Simulation summary

rhombohedral AlInO3 (aluminum indium oxide) [#148]
functional: DFT-r2SCAN
E_f: -2.57 eV atom⁻¹